Simulation summary

Compound & System & Functional & Remark & Phonon thermal conductivity at 300 K and a defect density of 1 × 10¹⁷ cm⁻³ [W m-1 K-1] & Lattice thermal conductivity (LTC) with 1 × 10^18 defects/cm^3 at T = 300 K [W m-1 K-1] & κ$_{lat}$(300 K) at a defect concentration of 1×10¹⁹ cm⁻³ [W m-1 K-1] & Lattice thermal conductivity (LTC) with 1 × 10^20 defects/cm^3 at T = 300 K [W m-1 K-1] \\
\hline
beta-SiC & Nb substituting for C, charge state +3, Nb relaxed off-center, resembling an interstitial–vacancy pair, free-carrier scattering neglected & PBEsol (partly with r2SCAN force constants) + T-matrix and Boltzmann transport & the same calculation in r2SCAN missed its lab check on dopants that give free carriers; the defect's scattering is probably a little low; may not be converged in the phonon mesh & 478 & 441 & 308 & 140 \\